Simulation summary

At the DFT-r2SCAN level, ordered Cd0.25Hg0.75S (P-43m) (remark: doubtful) shows a formation enthalpy of -0.34 eV atom⁻¹.

At the DFT-r2SCAN level, MgCu2Zn3Si2 (P3m1) shows a formation enthalpy of 0.07 eV atom⁻¹.

At the rev-vdW-DF2 level, ordered Sn0.5Si0.5C (R3m) shows a formation enthalpy of 0.79 eV atom⁻¹.

At the MACE-MPA-0 (machine-learned potential) level, InSbTe2 (P4/mmm) shows a formation enthalpy of -0.17 eV atom⁻¹.

At the SevenNet-0 (machine-learned potential) level, BaNi2Sb2 (I4/mmm) shows a formation enthalpy of -0.56 eV atom⁻¹.

At the HSE06+D3(BJ) level, V3Se4Te2 (P-6m2) (remark: doubtful: it includes the strain energy of another functional's geometry) shows a formation enthalpy of -0.66 eV atom⁻¹.

According to DFT-HSE06, Tl3Na6SbAs2O12 (I222) has a formation enthalpy of -1.49 eV atom⁻¹.

According to DFT-PBEsol, EuTaSe4 (C2/c) has a formation enthalpy of -1.01 eV atom⁻¹.

According to SevenNet-0 (machine-learned potential), Ca3Nb2O8 (R-3m) has a formation enthalpy of -2.84 eV atom⁻¹.

At the DFT-PBEsol level, CuTlS2 (P-4m2) shows a formation enthalpy of -0.25 eV atom⁻¹. When CuTlS2 (phase not stated) is measured, the formation enthalpy is -93.6 kJ/mol, or -0.243 eV/atom (298 K, EMF).

According to DFT (LDA), SnPt2SSe5 (P3m1) (remark: doubtful: it includes the strain energy of another functional's geometry) has a formation enthalpy of -0.38 eV atom⁻¹.

At the r2SCAN+rVV10 level, Al8Sn (I4/mmm) shows a formation enthalpy of 0.10 eV atom⁻¹.

According to DFT-HSE06, IrAuS4 (P2/m) has a formation enthalpy of -0.32 eV atom⁻¹.

According to DFT-PBEsol, Ag6Si (P4/mmm) has a formation enthalpy of 0.08 eV atom⁻¹.

At the DFT-r2SCAN level, Mo3Rh4Ir (Cmm2) shows a formation enthalpy of -0.14 eV atom⁻¹.

At the r2SCAN-L level, CdHgZn3O5 (R3m) (remark: doubtful: it includes the strain energy of another functional's geometry) shows a formation enthalpy of -1.18 eV atom⁻¹.

According to DFT-PBEsol, ordered Cd0.4Mg0.6Te (I-4m2) has a formation enthalpy of -0.64 eV atom⁻¹.

At the PET-OMat-S (machine-learned potential) level, ordered InP0.6As0.4 (C2) shows a formation enthalpy of -0.23 eV atom⁻¹.

At the DFT-r2SCAN level, TaCoSi (Pnma) shows a formation enthalpy of -0.68 eV atom⁻¹.

According to TM, NiPt3S4 (Fmmm) has a formation enthalpy of -0.33 eV atom⁻¹.

At the DFT-HSE06 level, Ir3Ni3Ge2Si2 (Cm) (remark: doubtful: it includes the strain energy of another functional's geometry) shows a formation enthalpy of -0.34 eV atom⁻¹.

According to DFT-r2SCAN, NpAl3 (Pm-3m) has a formation enthalpy of -0.32 eV atom⁻¹.

According to rev-vdW-DF2, SnTiS2Se2 (P-1) (remark: doubtful: it relaxed to a cell whose proportions differ from the given one's by over 8%) has a formation enthalpy of -0.79 eV atom⁻¹.

At the rev-vdW-DF2 level, InTe3 (Cmcm) shows a formation enthalpy of -0.05 eV atom⁻¹.